Calculated properties

Ca2Ta2O6F (Fd-3m, cubic) | r2SCAN | shortest Ta–O distance: 2.02 angstrom | shortest Ca–F distance: 2.24 angstrom
Fr2ReF7 (C2/c, monoclinic) | r2SCAN | shortest Re–F distance: 1.94 angstrom | shortest Fr–F distance: 2.98 angstrom
Mg2B24C (P-4n2, tetragonal) | r2SCAN | shortest B–C distance: 1.67 angstrom | distance between nearest boron atoms: 1.68 angstrom | shortest Mg–B distance: 2.12 angstrom
Ba2Ca6Ir (Fm-3m, cubic) | r2SCAN | shortest Ca–Ir distance: 2.78 angstrom | shortest Ba–Ca distance: 4.10 angstrom
Hf2PdPt3 (Pmc21) | r2SCAN | shortest Hf–Pt distance: 2.76 angstrom | shortest Hf–Pd distance: 2.79 angstrom
C15H9BrN2O (P-1, triclinic) | r²SCAN+rVV10 | shortest C–H distance: 1.08 angstrom | shortest C–N distance: 1.16 angstrom | shortest C–O distance: 1.23 angstrom | distance between nearest carbon atoms: 1.35 angstrom | shortest C–Br distance: 1.90 angstrom
Mg4VN4 (P-1, triclinic) | r2SCAN | shortest V–N distance: 1.79 angstrom | shortest Mg–N distance: 2.06 angstrom
Ba2ScIrO6 (Fm-3m, cubic) | r2SCAN | shortest Ir–O distance: 1.97 angstrom | shortest Sc–O distance: 2.10 angstrom | shortest Ba–O distance: 2.88 angstrom